We ran HSE06@PBE on zincblende AgBr (+1.5% biaxial strain in the (001) plane, other dimensions held) and found that its calculated energy band gap is 2.44 eV. In experiments on unstrained AgBr (Fm-3m), the band gap is 2.8 eV (probably from optical gap). When orthorhombic TiSi2O6 [No. 21] (-2% biaxial strain in the (001) plane) is calculated with GGA-PBE, the cell volume per atom is 15.7 A^3/atom. When orthorhombic TiSi [No. 65] (started as Amm2) is calculated with TPSS, the calculated energy band gap is 0.00 eV. When TiSi (Pnma) is measured, the band gap is 0 eV (metallic, no gap). When cubic LiCdF3 [No. 221] is calculated with PET-MAD-S 1.6 (machine-learned potential) (remark: without LO-TO splitting), the highest phonon wavenumber at q = 0 (without LO–TO splitting) is 489 cm-1.